DFT results

compound; space group; case; method; result
Sr14Al8Ge3; R-3; -; r2SCAN meta-GGA; "NN Al–Al separation 2.68 angstrom; closest Sr–Ge contact distance 3.25 angstrom; closest Sr–Al contact distance 3.32 angstrom"
C20H8S2; P2_1/c; -; r2SCAN+rVV10; "mean atoms-in-molecules (AIM) charge on C -0.04 e; mean atoms-in-molecules (AIM) charge on H 0.06 e; mean atoms-in-molecules (AIM) charge on S 0.17 e"
UK3O2F5; I4_1/a; -; r2SCAN meta-GGA; "electric field gradient (EFG) V_zz at uranium nuclei 97.7 ×10²¹ V/m²; EFG asymmetry parameter η at the U site 0.05; electric field gradient (EFG) V_zz at oxygen nuclei 1.42 ×10²¹ V/m²; EFG asymmetry parameter η at the O site 0.51; O NQCC (absolute value) 0.881 MHz; highest nuclear quadrupole resonance frequency of oxygen 0.253 MHz"
SrCsHF2; P4/mmm; -; HSE06 hybrid DFT; computed E_g 5.03 eV
Gd5Ru19P12; P-62m; -; r2SCAN meta-GGA; "closest Ru–P contact distance 2.26 angstrom; closest Gd–P contact distance 2.98 angstrom; closest Gd–Ru contact distance 3.03 angstrom"
Ir4Mg; I4/m; 193Ir Mössbauer spectrum; r2SCAN meta-GGA; isomeric shift of iridium referred to Ir metal 0.23 mm/s
Rh6Mo5V; Immm; -; r2SCAN meta-GGA; "V 3d contribution to N(E_F) in states per eV per V atom 0.96; Mo 4d contribution to N(E_F) in states per eV per Mo atom 0.66; Rh 4d contribution to N(E_F) in states per eV per Rh atom 0.36"
ZnTlKCl6; P312; -; r2SCAN+rVV10; hole effective mass in the ab plane 3.5 mₑ
GaK2SbBr6; R3; -; HSE06 hybrid DFT; computed E_g 1.36 eV
BaIr2Cu; R3m; -; r2SCAN meta-GGA; "occupation n_5p per Ba atom 6.0; Ba 5p-band center vs. E_F (occupied states) -13.67 eV; occupation n_5d per Ir atom 8.1; Ir 5d-band center vs. E_F (occupied states) -3.03 eV; occupation n_3d per Cu atom 9.7; Cu 3d-band center vs. E_F (occupied states) -2.98 eV"
BiLaBaO4; Imma; -; r2SCAN meta-GGA; formation energy per atom -2.55 eV atom⁻¹
Ga4Au2Mg3; C2/m; -; r2SCAN meta-GGA; "shear modulus 21.0 GPa; Young modulus 57.5 GPa; Poisson's ratio (μ) 0.37; crystallographic density D_x 7.47 g/cm^3; bulk modulus B 67.7 GPa; universal anisotropy 2.2"